First-principles data

At the r2SCAN with half a core hole level, an O atom (neighbours Ga at 1.85 Å (which has 4 O), Zn at 1.94 Å (4 O), Zn at 2.00 Å (4 O)) in low-density non-crystalline InGaZnO$_4$ (mass density 4.75 g/cm³) (defect-free, quenched sample 5, rearranged to a lower form, 1 eV broadening, energy scale calibrated to ZnO's measured peak) (remark: such values missed their lab check; a learned potential made the glass) shows a 5th peak energy in O K-XANES (of 5 peaks) of 545.4 eV.

According to r2SCAN with a full core hole, an O atom (neighbours Zn at 1.94 Å (which has 4 O), Zn at 1.95 Å (5 O), In at 2.08 Å (6 O), In at 2.45 Å (6 O)) in a-InGaZnO (In:Ga:Zn = 3:1:1) (defect-free, quenched sample 6, 1 eV broadening, energy scale calibrated to ZnO's measured peak) (remark: such values missed their lab check; a learned potential made the glass) has a 5th peak energy in O K-XANES (of 5 peaks) of 544.9 eV.

According to LAK with a full core hole on r2SCAN geometries, an O atom (neighbours Zn at 1.93 Å (which has 4 O), Zn at 1.99 Å (4 O), In at 2.07 Å (6 O)) in amorphous In-Zn oxide (In:Zn = 5:1) (defect-free, quenched sample 2, 1 eV broadening, energy scale calibrated to ZnO's measured peak) (remark: such values missed their lab check; a learned potential made the glass) has a 5th peak energy in O K-XANES (of 5 peaks) of 546.2 eV.

According to LAK with a full core hole on r2SCAN geometries, an O atom (neighbours In at 2.05 Å (which has 6 O), In at 2.10 Å (5 O), In at 2.10 Å (5 O); 2.07 Å from the defect) at an O vacancy (charge +2; the missing O was bonded to 3 In; nearest metals In at 1.8 Å, In at 2.4 Å, In at 2.5 Å, In at 3.2 Å and In at 3.3 Å) in amorphous In-Ga-Zn oxide (In:Ga:Zn = 10:1:1) (1 eV broadening, energy scale calibrated to ZnO's measured peak) (remark: such values missed their lab check; a learned potential made the glass) has a 5th peak energy in O K-XANES (of 6 peaks) of 542.6 eV and a 6th peak energy in O K-XANES (of 6 peaks) of 545.9 eV.

According to LAK with a full core hole on r2SCAN geometries, an O atom (neighbours Zn at 1.93 Å (which has 4 O), In at 2.07 Å (6 O), In at 2.12 Å (6 O)) in amorphous ternary oxide containing indium and zinc in a mole ratio of 1 to 3 (defect-free, quenched sample 5, 1 eV broadening, energy scale calibrated to ZnO's measured peak) (remark: such values missed their lab check; a learned potential made the glass) has a 5th peak energy in O K-XANES (of 5 peaks) of 545.1 eV.

At the r2SCAN with half a core hole level, an O atom (neighbours In at 2.00 Å (which has 4 O), In at 2.13 Å (6 O), In at 2.14 Å (6 O); 2.74 Å from the defect) at an O vacancy (charge +2; the missing O was bonded to 4 In; nearest metals In at 2.3 Å, In at 2.5 Å, In at 2.5 Å, In at 2.7 Å and In at 3.7 Å) in amorphous In$_2$O$_3$ (a-In$_2$O$_3$) (1 eV broadening, energy scale calibrated to ZnO's measured peak) (remark: such values missed their lab check; a learned potential made the glass) shows a 5th peak energy in O K-XANES (of 6 peaks) of 544.2 eV and a 6th peak energy in O K-XANES (of 6 peaks) of 546.3 eV.

According to r2SCAN with a full core hole, an O atom (neighbours Ga at 1.93 Å (which has 4 O), In at 2.11 Å (5 O), In at 2.13 Å (5 O), In at 2.24 Å (6 O)) in a-InGaZnO (In:Ga:Zn = 4:1:1) (defect-free, quenched sample 5, 1 eV broadening, energy scale calibrated to ZnO's measured peak) (remark: such values missed their lab check; a learned potential made the glass) has a 5th peak energy in O K-XANES (of 5 peaks) of 546.9 eV.

According to r2SCAN with a full core hole, an O atom (neighbours In at 2.04 Å (which has 6 O), Zn at 2.09 Å (5 O), In at 2.23 Å (6 O), In at 2.26 Å (7 O)) in a-InGaZnO (In:Ga:Zn = 2:1:1) (defect-free, quenched sample 8, 1 eV broadening, energy scale calibrated to ZnO's measured peak) (remark: such values missed their lab check; a learned potential made the glass) has a 5th peak energy in O K-XANES (of 5 peaks) of 546.5 eV.